r2SCAN+U predicts that BaNi(PO4)2 (space group C2/m, monoclinic) has an O 2p PDOS per atom integrated over occupied states of 5.0 and a mean energy of the filled oxygen 2p states measured from the valence band edge of -2.89 eV.
DFT-r2SCAN predicts that TiCuSi2 (space group I4/mmm, tetragonal) has a Ti 3d PDOS per atom integrated over occupied states of 3.1, a centre of gravity of the occupied Ti 3d states with respect to the Fermi energy of -2.38 eV, a Cu 3d PDOS per atom integrated over occupied states of 9.7, a centre of gravity of the occupied Cu 3d states with respect to the Fermi energy of -4.01 eV, a Si 3p PDOS per atom integrated over occupied states of 3.0 and a centre of gravity of the occupied Si 3p states with respect to the Fermi energy of -4.10 eV.
DFT-r2SCAN gives Be2C (space group Fm-3m) a C 2p PDOS per atom integrated over occupied states of 3.6 and a mean energy of the filled carbon 2p states measured from the valence band edge of -4.32 eV.
DFT-r2SCAN predicts that AcAg4Cd2 (space group I4/mmm, tetragonal) has a Cd 4d PDOS per atom integrated over occupied states of 10 and a centre of gravity of the occupied Cd 4d states with respect to the Fermi energy of -9.23 eV.
r2SCAN+rVV10 predicts that BaCa3S4 (space group P63/mmc) has a Ba 5p PDOS per atom integrated over occupied states of 6.0, a mean energy of the filled barium 5p states measured from the valence band edge of -11.99 eV, a S 3p PDOS per atom integrated over occupied states of 5.4 and a mean energy of the filled sulfur 3p states measured from the valence band edge of -1.40 eV.
r2SCAN+U gives Hg2MoF5 (space group C2/m) a Hg 5d PDOS per atom integrated over occupied states of 10, a centre of gravity of the occupied Hg 5d states with respect to the Fermi energy of -6.72 eV, a Mo 4d PDOS per atom integrated over occupied states of 3.5, a centre of gravity of the occupied Mo 4d states with respect to the Fermi energy of -5.30 eV, a F 2p PDOS per atom integrated over occupied states of 5.6 and a centre of gravity of the occupied F 2p states with respect to the Fermi energy of -5.82 eV.
DFT-r2SCAN predicts that CsTl2In3F12 (space group R-3m) has an In 5s PDOS per atom integrated over occupied states of 0.4, a mean energy of the filled indium 5s states measured from the valence band edge of -5.12 eV, an In 5p PDOS per atom integrated over occupied states of 0.5, a mean energy of the filled indium 5p states measured from the valence band edge of -3.40 eV, a F 2p PDOS per atom integrated over occupied states of 5.6 and a mean energy of the filled fluorine 2p states measured from the valence band edge of -2.25 eV.
DFT-r2SCAN predicts that EuSeO4 (space group Cmcm, orthorhombic) has an O 2p PDOS per atom integrated over occupied states of 4.7 and a centre of gravity of the occupied O 2p states with respect to the Fermi energy of -6.42 eV.
DFT-r2SCAN predicts that Ti5Sn3N (space group P6_3/mcm, hexagonal) has a N 2p PDOS per atom integrated over occupied states of 4.1 and a centre of gravity of the occupied N 2p states with respect to the Fermi energy of -5.00 eV.
r2SCAN+rVV10 predicts that C18H12Cl2MnN6 (space group P-1, triclinic) has a H 1s PDOS per atom integrated over occupied states of 0.6, a mean energy of the filled hydrogen 1s states measured from the valence band edge of -6.69 eV, a Cl 3p PDOS per atom integrated over occupied states of 5.7 and a mean energy of the filled chlorine 3p states measured from the valence band edge of -2.45 eV.
DFT-r2SCAN predicts that LiLaGe (space group P-62m, hexagonal) has a Ge 4p PDOS per atom integrated over occupied states of 3.4 and a centre of gravity of the occupied Ge 4p states with respect to the Fermi energy of -1.28 eV.
r2SCAN+U gives NaTl2CuF8 (space group P-1, triclinic) a F 2p PDOS per atom integrated over occupied states of 5.6 and a centre of gravity of the occupied F 2p states with respect to the Fermi energy of -5.00 eV.
DFT-r2SCAN predicts that Sc3RuPt2Ge3 (space group Amm2) has a Ge 4s PDOS per atom integrated over occupied states of 1.4, a centre of gravity of the occupied Ge 4s states with respect to the Fermi energy of -9.50 eV, a Ge 4p PDOS per atom integrated over occupied states of 3.1 and a centre of gravity of the occupied Ge 4p states with respect to the Fermi energy of -3.52 eV.
DFT-r2SCAN predicts that Ca2PdZn16 (space group R3m, rhombohedral) has a Pd 4d PDOS per atom integrated over occupied states of 9.6, a centre of gravity of the occupied Pd 4d states with respect to the Fermi energy of -3.19 eV, a Zn 3d PDOS per atom integrated over occupied states of 10 and a centre of gravity of the occupied Zn 3d states with respect to the Fermi energy of -7.73 eV.
DFT-r2SCAN predicts that La2MoO6 (space group I-42m) has a La 5d PDOS per atom integrated over occupied states of 1.1, a mean energy of the filled lanthanum 5d states measured from the valence band edge of -1.68 eV, a La 4f PDOS per atom integrated over occupied states of 0.2, a mean energy of the filled lanthanum 4f states measured from the valence band edge of -0.91 eV, a Mo 4d PDOS per atom integrated over occupied states of 3.4 and a mean energy of the filled molybdenum 4d states measured from the valence band edge of -3.88 eV.
r2SCAN+U gives VPO4·H2O (space group C2/c, monoclinic) an O 2p PDOS per atom integrated over occupied states of 5.0 and a mean energy of the filled oxygen 2p states measured from the valence band edge of -4.55 eV.